Computed values

Within r2SCAN, Ag3 Al4 Zn4 (P-1, triclinic) is found to have a 4d orbital population per Ag atom (occupied states) of 9.8, a centroid of the occupied Ag 4d PDOS (E_F = 0) of -5.83 eV, a 3d orbital population per Zn atom (occupied states) of 10, a centroid of the occupied Zn 3d PDOS (E_F = 0) of -7.96 eV, a 3p orbital population per Al atom (occupied states) of 2.7 and a centroid of the occupied Al 3p PDOS (E_F = 0) of -4.19 eV.

Within r2SCAN, Ag1 Cu2 Sb1 Se4 (I-42m, tetragonal) is found to have a volume-specific absorption cross-section σ_abs/V of a small sphere in H₂O (400–700 nm) of 12 μm²/μm³ and a volume-specific absorption cross-section σ_abs/V of a small sphere in H₂O (700–1350 nm) of 7.6 μm²/μm³.

Within r2SCAN, LaGaAl2 (Cmcm) is found to have a magnitude of e²qQ/h at the Ga site of 6.02 MHz, a highest-frequency Ga NQR line of 3.02 MHz, an EFG V_zz (Al) of -0.39 ×10²¹ V/m², a (V_xx − V_yy)/V_zz at the Al site of 0.02, a magnitude of e²qQ/h at the Al site of 1.37 MHz and a highest-frequency Al NQR line of 0.410 MHz.

Within r2SCAN, Ca3 Ge4 Mg4 (Immm, orthorhombic) is found to have a worst-axis ρ_0λ of 311 ×10⁻¹⁶ Ω m².